First-principles data

formula	symmetry	theory	calculated band gap [eV]
GeBi3SbSe7	P3m1	r²SCAN	0.53